We ran DFT (LDA) on WSeTe (P-6m2) (P-6m2 order with 7% unlike pairs) (remark: doubtful: it includes the strain energy of another functional's geometry) and found that its energy relative to the P-6m2 order with 0% unlike pairs is -0.499 meV/atom.

We ran optB88-vdW on WSSe (P-3m1) (remark: doubtful: it includes the strain energy of another functional's geometry) and found that its energy relative to the P-6m2 order with 0% unlike pairs is -0.738 meV/atom.

When GeSiC2 (Pmm2) is calculated with rev-vdW-DF2, the energy relative to the P-6m2 order with 0% unlike pairs is -27.27 meV/atom.